r2SCAN+rVV10 predicts that CO adsorbed on Si(110)-(1×1)-H with monolayer H termination of the top Si atoms (coverage 0.80 per nm², intact) has a q_ads (Bader, net) of -0.01 e and an adsorption-induced vacuum level shift of -0.02 eV.

r2SCAN+rVV10 predicts that a freestanding (010)-oriented nonpolar Pbcn Hf₀.₅Zr₀.₅O₂ thin film with a thickness of 8 cation layers (indexed on a 4.9 × 5.7 × 5.2 Å cell, Hf and Zr in alternate planes, bare) (remark: not checked against measurements) has a surface stress σs parallel to the 4.95 Å side of the cell (+ tensile, − compressive) of 1.05 N/m, a tension-positive surface stress at right angles to the cell's 4.95 Å side of 3.25 N/m and a shear surface stress along the 4.95 Å cell edge (absolute value) of 4.77 N/m.

r²SCAN predicts that an O atom (bonded to 2 Ga and 1 Zn; 2.22 Å from the defect) at interstitial H (charge -1; as a hydroxyl; nearest metals In at 2.7 Å, In at 2.8 Å, In at 2.8 Å, Ga at 2.8 Å and Ga at 2.9 Å) in low-density a-InGaZnO₄ model with ρ = 4.75 g·cm⁻³ (remark: not checked against measurements; a learned potential made the glass; it may ionize in a larger cell; metals trap two of the electrons, and in HSE06 such forms are almost never as stable as charge +1; includes a lasting rearrangement of the glass; without the cell's charged background, about 0.2 eV higher per unit of positive charge; with the core hole its sign may differ) has an initial-state chemical shift of the O 1s binding energy from its mean in the defect-free film of 0.48 eV and a ΔEB(O 1s, initial state) with respect to the same site in the defect-free cell of 0.25 eV.

r2SCAN+rVV10 gives a substrate-free ultrathin HfO₂ film (polar orthorhombic Pmn21 parent phase, (100) orientation, 3 cation layers) (indexed on a 3.4 × 5.1 × 3.8 Å cell, bare) (remark: not checked against measurements; it may have no barrier to the lower form; only metastable) a surface stress σs parallel to the 5.13 Å side of the cell (+ tensile, − compressive) of 0.53 N/m, a tension-positive surface stress at right angles to the cell's 5.13 Å side of 3.96 N/m and a shear surface stress along the 5.13 Å cell edge (absolute value) of 1.58 N/m.

RPBE-D3//r2SCAN+rVV10 predicts that NO adsorbed on Si0.5Ge0.5(100)-(2×1), with one H on each dimer atom (coverage 0.82 per nm², reacted: its N on 1 Ge and 1 Si, inserted into a surface bond, and in the surface 1 Ge-Si bond opened) (remark: not checked against measurements; one random arrangement of the alloy; other products may be lower) has an adsorption energy of the reacted state relative to the gas-phase molecule (negative if exothermic) of -0.80 eV.

transition-state theory on HSE06-D3(BJ)//r2SCAN+rVV10 with a CCSD(T) cluster correction gives the etch step (*O)SiCl3 + HF(g) → *OH + SiCl3F(g) (HF breaking the last Si-O back bond; once the site has reacted with 1 HCl) on (0001) face of alpha-quartz SiO₂ bearing 9.7 geminal silanols per square nanometer (1.44 nm² cell) (remark: r2SCAN+rVV10 missed its lab check on barriers; a higher saddle may lie on the way) a log10 of the rate of passage through the TS in s⁻¹ per free site from the gas-phase reactant at 1 Torr and 25 °C of -17.0, a log10 of the rate of passage through the TS in s⁻¹ per free site from the gas-phase reactant at 1 Torr and 250 °C of -8.8, a log10 of the rate of passage through the TS in s⁻¹ per free site from the gas-phase reactant at 1 Torr and 600 °C of -4.3, a decadic logarithm of the barrier-crossing rate constant in s⁻¹ from the adsorbed state at 25 °C of -13.5, a decadic logarithm of the barrier-crossing rate constant in s⁻¹ from the adsorbed state at 250 °C of -2.8 and a decadic logarithm of the barrier-crossing rate constant in s⁻¹ from the adsorbed state at 600 °C of 2.9.

ωB97M-V//ωB97X-D3(BJ) predicts that the dissociation of an isolated InHCl₂ molecule into InHCl and Cl⁻ upon capture of a free electron (remark: not checked against measurements) has a thermochemical threshold Eth(0 K) of 0.37 eV.

rev-vdW-DF2 predicts that the formation of SiCl₂N(C(CH₃)(NCH(CH₃)₂))(CH(CH₃)₂)* and Cl* from SiCl₃N(C(CH₃)(NCH(CH₃)₂))(CH(CH₃)₂)* on the CoSi₂(111) surface terminated by Si atoms has a breaking Si-Cl bond distance at the TS of 2.37 Å, an absolute value of the transition-state imaginary frequency, frozen slab of 125 cm^-1, a q_ads(TS), net Bader charge of -0.21 e and a zero-point vibrational energy correction to the forward reaction barrier of -0.03 eV.